First-principles data

formula; space group; theory; result
AgOsO3; F-43m; r2SCAN; "shear modulus 73 GPa; Young's modulus 189 GPa"
Y₃InAs₄; Pm-3m; r2SCAN; volume 24.6 Å³ per atom